Simulation summary

RuFeBa2O6 [Fm-3m], at 600 kelvin
functional: r2SCAN+U
wavenumber below which vibrational modes carry 50% of the heat current: 81 cm-1
wavenumber below which vibrational modes carry 90% of the heat current: 266 cm-1